Simulation summary

According to optB88-vdW//r2SCAN+rVV10, an inhibitor layer of methoxytrimethylsilane (bound by SiMe3(OMe) → SiC4H11O* + ½ H2) on bare Ru(0001) (1.57 nm² cell) (remark: r2SCAN+rVV10 missed its lab check on layers' densities and losses; a molecule has in effect broken) has a saturation coverage θ_sat (filled until no sites remain or further molecules gain over 0.9 eV less than the first) of 2.5 molecules per nm².
At the r2SCAN+rVV10 level, the reaction [C2H3O2]* + Mo(MeCp)(CO)2(NO) → [C2H3O2]Mo(MeCp)(CO)(NO)* + CO (Mo(MeCp)(CO)2(NO) = dicarbonyl(methylcyclopentadienyl)(nitrosyl)molybdenum) at a full inhibitor layer of acetic acid (bound by AcOH → C2H3O2* + ½ H2; 5.6 per nm²) on bare TiN(100) (1.78 nm² cell) (remark: not checked against measurements; other bonds change too) shows a ΔEr for forming the adsorbed products from the non-interacting reactants of 1.45 eV and an overall energy change of reaction from isolated reactants to isolated products of 1.63 eV.
At the r2SCAN level, O_i in a-In-Ga-O (In:Ga = 1:5) (site whose q = 0 optimized structure is a peroxide, cation distances 1.88 Å (Ga) and 2.13 Å (In) for one O, 1.96 and 1.98 Å (both Ga) for the other) (remark: a learned potential made the glass; not checked against measurements, and a related check on crystals missed; a single hole may be bound too weakly; one site in one model) shows a transition level ε(−/0) measured down from the CBM of 1.11 eV, a transition level ε(2−/−) measured down from the CBM of 1.06 eV, a transition level ε(−/0) measured from the VBM of 0.95 eV and a transition level ε(2−/−) measured from the VBM of 1.00 eV.
At the ωB97M-V//r2SCAN+rVV10 with a CCSD(T) cluster correction level, the etch step (*O)2Si(OH)2 + HCl(g) → (*O)2SiCl(OH) + H2O(g) (HCl replacing OH) on OH-covered amorphous SiO2 (4.1 nm⁻²) (Si site, starting Si-O bonds (Å): 1.60, 1.63, 1.64, 1.64, cell 1.45 nm²) (remark: not checked against measurements; one patch of a glass that a learned potential made; one site of one small amorphous model; the surface is metastable, as it has a lower form) shows an adsorption energy of the reactant in the initial state, negative when bound of -0.29 eV, a ΔEr from isolated reactants to desorbed products of 0.33 eV, an energy of the adsorbed products relative to the separated reactants, before desorption of 0.23 eV and an energy change on desorption of the gaseous product of 0.09 eV.
At the ωB97M-V//ωB97X-D3(BJ) level, the gas-phase dissociative ionization e⁻ + Mn(MeCp)(CO)2 → Mn(CO)2 + MeCp⁺ + 2 e⁻ (remark: not checked against measurements; a ground state's spin is unsure) shows a thermodynamic threshold (T = 0 K) of 11.71 eV.
According to HSE06 on r2SCAN geometries, a Ga atom (bonded to 4 O; 3.57 Å from the defect) at an O vacancy holding one H (charge -1; as H on metal; the missing O was bonded to 1 In and 3 Ga; nearest metals In at 2.0 Å, Ga at 2.1 Å, Ga at 2.2 Å, Ga at 2.4 Å and Ga at 3.2 Å) in amorphous indium-gallium oxide (1:2 In:Ga) (remark: such values missed their lab check; a learned potential made the glass; metals trap two of the electrons, and in HSE06 such forms are almost never as stable as charge +1) has a ⁷¹Ga C_Q of 17.1 MHz.
At the r2SCAN level, orthorhombic V3CAs [Cmcm, #63] (relaxed using the r2SCAN functional, a the shortest axis and b the longest) shows a ballistic conductance per unit area across the (001) plane of 0.612 ×10¹⁵ S/m², a ballistic conductance per unit area across the (100) plane of 0.631 ×10¹⁵ S/m², a ballistic conductance per unit area across the (010) plane of 0.463 ×10¹⁵ S/m², a ballistic conductance per unit area across the (110) plane of 0.619 ×10¹⁵ S/m², a ballistic conductance per unit area across the (101) plane of 0.659 ×10¹⁵ S/m² and a ballistic conductance per unit area across the (011) plane of 0.600 ×10¹⁵ S/m².
According to HISS, O-deficient site (V_O) with 2 H added, close to the a-HfO2/a-InGa3Zn2O8 interface (0.1 Å into the a-HfO2 from interface 2) (remark: one site in one model; the defect moves or rebonds away from this site; a lower structure may be missing; includes a wider rearrangement of the stack; not checked against measurements) has an energy required to remove 2 H as free atoms, with the charge staying at +2 of 4.44 eV and a total energy gain from adding 2 free H atoms, with the Fermi level at the bottom of the conduction band of amorphous InGa3Zn2O8 of 4.44 eV.
According to r2SCAN, polar orthorhombic (Pca21) ZrO2 with Ce on 12.5% of the cation sites ((001) film at +2% biaxial strain, one quasi-random Zr28Ce4O64 cell, single domain, axis 1 the long one and 3 along the polarization as counted from fluorite) (remark: not checked against measurements) has an elastic tensor component C44 of 73 GPa, an elastic tensor component C55 of 47 GPa and an elastic tensor component C66 of 79 GPa.
According to BEEF-vdW on rescaled rev-vdW-DF2 geometries, interstitial oxygen just below the silicon-terminated (111) surface of NiSi2 (3 O* per cell, areal density 5.9 nm⁻², weakest-binding one moved to its minimum-energy site in the first 2.58 Å under the surface, other O* staying adsorbed) (remark: the same calculation in rev-vdW-DF2 missed its lab check on pure metals; the layer reconstructs the surface, and other reconstructions may be lower; a whole plane shifted sideways, so it may depend on the slab's size; reference state: metastable, as a structure with a displaced host atom lies lower) has an energy relative to adsorbed O of 0.96 eV.
At the r2SCAN+rVV10 level, a single molybdenum adatom on molybdenum (110) with tantalum on a quarter of the top-layer lattice sites (remark: this method missed its lab check on metal adatoms; the added element's arrangement is assumed) shows an Ead, free-atom reference (negative for exothermic adsorption) of -4.869 eV.
At the B2GP-PLYP-D3(BJ)//ωB97X-D3(BJ) level, gaseous FeO2⁻ (sextet, anion of: iron dioxide) (remark: a ground state's spin is unsure) shows an electronic energy difference E(quartet) − E(sextet) of 0.47 eV and an Eel(doublet) − Eel(sextet) of 0.07 eV.
According to ωB97M-V//ωB97X-D3(BJ), the gas-phase dissociative electron attachment e⁻ + GaH(NH3) → GaH⁻ + NH3 (remark: not checked against measurements) has a thermodynamic threshold (T = 0 K) of 0.32 eV.
At the r2SCAN+rVV10//rev-vdW-DF2 level, TaHI4 surface species on an Al3Ta(110) slab with aluminum termination (remark: the same calculation in rev-vdW-DF2 missed its lab check) shows a reaction energy of formation from solid tantalum, gaseous HI and gaseous H2 of -6.01 eV.
According to r2SCAN-D4//ωB97X-D3(BJ), electron-impact cracking of SiFClBrI gas to SiFClI⁺ + Br + 2e⁻ (remark: not checked against measurements) has a thermodynamic threshold (T = 0 K) of 11.76 eV.
According to BEEF-vdW on rev-vdW-DF2 geometries, an ordered monolayer of the alkene C8H7F9 (Si-H* + R-CH=CH2 → Si-CH2CH2R*, R = 1H,1H,2H,2H-perfluorohexyl) on Si(100)-(2×1), with one H on each dimer atom (remark: not checked against measurements; a small difference, which magnifies errors) has a reaction energy ΔEr per molecule inserted into the monolayer (from 2.26 to 3.38 molecules/nm², negative if downhill) of -1.6 eV.
According to HSE06, a Si-on-Te substitution (SiTe) in monoclinic arsenic telluride (4i Wyckoff site, 3 As neighbours, mean distance 2.82 Å) has a minimum Si–As interatomic distance in charge state 0 of 2.42 Å, a displacement of Si from the lattice site in charge state 0 of 1.00 Å, a minimum Si–As interatomic distance in charge state -2 of 2.42 Å and a displacement of Si from the lattice site in charge state -2 of 0.20 Å.
At the HSE06 ΔSCF on r2SCAN+rVV10 geometries level, a surface Hf atom (bonded to 5 O, and to F of the adsorbate; 1.0 Å below the adsorbate-free surface's top heavy atom) beside the adsorbed product of the step MoF6 → MoF5* + F* on bare monoclinic HfO2(-111) (coverage 0.76 per nm²) (remark: its lab check passed, but had no case like this; the product may have lower forms; less sure for a transition metal in a compound) shows a XPS chemical shift of Hf 4f7/2 from the substrate component of 0.60 eV.
According to PBE0-D3(BJ)//ωB97X-D3(BJ), electron-impact cracking of AsHI gas to AsH⁺ + I + 2e⁻ (remark: not checked against measurements) has a thermodynamic threshold (T = 0 K) of 11.79 eV.
At the r2SCAN level, FeB-type hafnium monosilicide [Pnma, #62] (remark: not checked against measurements) shows a squared Drude plasma frequency (ħω_p)² along a of 8.54 eV², a ħ²ω_p² (Drude, E ∥ b) of 9.42 eV² and a ħ²ω_p² (Drude, E ∥ c) of 8.34 eV².
According to HSE06, a N-on-O substitution (NO) in beta-gallium oxide (O site type: 3 × Ga at mean 1.91 Å, spin polarization 1 μB at q = +2 and 0 μB at q = +1, metastable minimum used for q = +1) has a ΔQ (+2/+1) of 4.51 amu^½ Å and a largest atom displacement on changing charge state, +2/+1 of 0.43 Å.
At the r2SCAN+rVV10 level, Ge on Sn's site beside a vacancy of S in free-standing monolayer 1T-SnS2 (remark: not checked against measurements) shows a complex binding energy (energy cost of separating the pair) for neutral pair from neutral constituents of 0.38 eV.
At the DD-RSH-CAM level, a Sn-on-Ge substitution (SnGe) in rutile germanium dioxide [P4_2/mnm, #136] (remark: a charge may not be stable; a further charge may be stable) shows a highest stable charge state of 2 e and a lowest value of q among the stable charge states of 0.00 e.
At the r2SCAN + T-matrix and Boltzmann transport level, an Au-on-Si substitution (AuSi) in beta-silicon nitride (defect charge -3, with off-site relaxation of Au, no phonon scattering by electrons or holes, mean over crystal directions) (remark: this method missed its lab check on dopants that give free carriers; the defect's scattering is probably a little low; rough, as it's largely extrapolated to long waves; this method makes the pure crystal's conductivity far too high) shows a lattice thermal conductivity at 300 K for a defect concentration of 1 × 10²¹ cm⁻³ of 10.9 W/(m·K).
At the DD-RSH-CAM level, a Mg-on-B substitution (MgB) in c-boron nitride (remark: this method missed its lab check) shows a transition level ε(−/0) measured from the VBM of 1.21 eV and a transition level ε(−/0) measured down from the CBM of 5.33 eV.
At the PBE0-D3(BJ)//ωB97X-D3(BJ) level, the gas-phase dissociative electron attachment e⁻ + GaMe(NMe2)2 → GaMe(NMe2) + NMe2⁻ (remark: not checked against measurements) shows a thermodynamic threshold (T = 0 K) of 2.64 eV.
According to r2SCAN+rVV10, the reaction Si-N + HF → Si-F + H-N of one molecule with one Si-N bond in amorphous Hf2Si2O5N2 (at one 1.71 Å bond picked for a low transition state, with the attacked Si bonded to 1 O and 3 N, and the leaving N to 1 Si and 2 Hf at angles of 122° and 130° to the bond) (remark: a learned potential made the glass; the molecule splits at another bond first; the attacked bond doesn't fully break) has a ZPE correction to the reaction energy (from the gas-phase molecule and pristine glass) of 0.12 eV.
At the HSE06 on r2SCAN+rVV10 geometries level, HfO2 (polar orthorhombic Pca2₁) doped with Ca on 3.12% of the cation sublattice and charge-balanced by vacancies on 1.56% of O sites (εxx = εyy = 0% referred to the polar phase's (111) plane, this phase's own lowest-energy orientation, one SQS realization, Hf31CaO63) (remark: not checked against measurements) shows a film energy relative to the polar orthorhombic phase (Pca2_1) film of 0.0 meV per formula unit.
According to rev-vdW-DF2, atomic N on the Si-terminated MnP-type RhSi(011) surface (axes b < a < c, 1.3 N atoms/nm², most stable site) (remark: this method missed its lab check on pure metals) has a reaction energy ΔE of NH3(g) → N(ads) + 3/2 H2(g) (ΔE < 0 exothermic) of 1.48 eV.
According to r2SCAN, Mg on Ge's site in diamond-cubic Ge [Fd-3m] (at the measured lattice, charge -2) has a mean Bader charge per atom for 4 Ge atoms lying 2.5 Å from the defect center of -0.40 e and a mean Bader charge per atom for 12 Ge atoms lying 4.0 Å from the defect center of -0.01 e.
At the LAK level, hexagonal Zr5Sn3B [P6_3/mcm, #193] (structure optimized with r2SCAN) shows a ρ₀λ product along a (constant mean free path approximation) of 46.8 ×10⁻¹⁶ Ω m², a product of bulk resistivity and electron mean free path for current along c, with constant mean free path of 12.2 ×10⁻¹⁶ Ω m² and a ρλ product (constant mean free path, from the direction-averaged conductivity) of 24.1 ×10⁻¹⁶ Ω m².
At the ωB97M-V//ωB97X-D3(BJ) level, the gas-phase dissociation MoMeF2 → MoMeF + F (remark: not checked against measurements) shows a BDE(0 K) of 5.46 eV.